First-principles data

PBEsol gives cubic LiYCu4 (space group F-43m) an average DOS within approximately ±0.2 eV of the Fermi level of 0.626 states/eV per atom, a Hill shear modulus of 32.17 GPa, a Hill-averaged Young's modulus of 87.02 GPa, a stiffness matrix element C11 of 139.7 GPa, a stiffness matrix element C12 of 77.89 GPa and a stiffness matrix element C44 of 33.02 GPa.

HISS predicts that LaZnAs (space group P63/mmc) has an average DOS within approximately ±0.2 eV of the Fermi level of 0.117 states/eV per atom, a Hill shear modulus of 52.78 GPa, a Hill-averaged Young's modulus of 129.3 GPa, a stiffness matrix element C11 of 152.1 GPa, a stiffness matrix element C12 of 52.18 GPa and a stiffness matrix element C13 of 49.64 GPa.

HSE06 gives orthorhombic HfTaC2 (space group Pmmn) an average DOS within approximately ±0.2 eV of the Fermi level of 0.202 states/eV per atom.

MS-PBEl gives cubic ScPdCuSn (space group F-43m) an average DOS within approximately ±0.2 eV of the Fermi level of 0.353 states/eV per atom and a mean carrier speed at the Fermi energy of 5.716 10⁵ m/s.

WC predicts that Ca3Zn2Ga (space group P4/mmm) has an average DOS within approximately ±0.2 eV of the Fermi level of 0.509 states/eV per atom, a Hill shear modulus of 27.60 GPa, a Hill-averaged Young's modulus of 67.67 GPa, a stiffness matrix element C11 of 56.87 GPa, a stiffness matrix element C12 of 34.07 GPa and a stiffness matrix element C13 of 30.38 GPa.

WC predicts that tetragonal TiVSi (space group P4/nmm) (+2% uniaxial strain along [100], other dimensions held) has an average DOS within approximately ±0.2 eV of the Fermi level of 0.560 states/eV per atom.

r2SCAN+SOC gives tetragonal HfTiZrSn (space group P4mm) an average DOS within approximately ±0.2 eV of the Fermi level of 1.262 states/eV per atom and a mean carrier speed at the Fermi energy of 2.439 10⁵ m/s.

HSE06 predicts that TiWCAs (space group P63mc) has an average DOS within approximately ±0.2 eV of the Fermi level of 0.332 states/eV per atom.